First-principles data

(110) SrCaSn surface [F-43m], 10.9 Å thick film
functional: HSE06 hybrid DFT
conduction band minimum below the vacuum level: 2.58 eV